Computed values

cyclopentadienyl adsorbates on molybdenum (321), 1.67 nm² cell by rev-vdW-DF2 => work function of the adsorbate-covered surface at 0.6 per nm² 4.13 eV, mean Bader charge per adsorbate at 0.6 per nm² -0.50 e, work function of the adsorbate-covered surface at 1.2 per nm² 3.86 eV, mean Bader charge per adsorbate at 1.2 per nm² -0.77 e, work function of the adsorbate-covered surface at 1.8 per nm² 3.62 eV, mean Bader charge per adsorbate at 1.8 per nm² -0.88 e
iridium in Fm3̄m, freestanding 2.22 nm thick membrane with (111) surface orientation, made, 10 atomic layers by PBEsol on rescaled r2SCAN geometries (remark: this method missed its lab check on elements' work functions) => workfunction ϕ 5.66 eV